{"formula": "Zr2Cu3", "sg": "P4/nmm", "xc": "DFT-r2SCAN", "volumetric mass density [g/cc]": 7.702, "average nearest-neighbour interatomic distance [Å]": 2.665, "a [Å]": 3.288, "d_avg (Cu site to first-shell neighbours) [Å]": 2.822}
{"formula": "Ca2NiPtIn4", "sg": "Amm2", "xc": "DFT-r2SCAN", "volumetric mass density [g/cc]": 7.475, "average nearest-neighbour interatomic distance [Å]": 2.762, "a [Å]": 7.715, "length of lattice vector b [Å]": 4.364, "lattice parameter c [Å]": 10.47, "Pt-site bond length averaged over the 9 nearest neighbours [Å]": 2.889}
{"formula": "FeRh2In", "sg": "R-3m", "xc": "DFT-r2SCAN", "remark": "not the ground state", "volumetric mass density [g/cc]": 10.46, "average nearest-neighbour interatomic distance [Å]": 2.682, "a [Å]": 4.384, "lattice parameter c [Å]": 10.77, "Fe-site bond length averaged over the 8 nearest neighbours [Å]": 2.687}
{"formula": "YHfAu4", "sg": "P4/mmm", "xc": "DFT-r2SCAN", "volumetric mass density [g/cc]": 14.98, "average nearest-neighbour interatomic distance [Å]": 2.888, "a [Å]": 3.624, "lattice parameter c [Å]": 8.909, "d_avg (Au site to first-shell neighbours) [Å]": 2.954}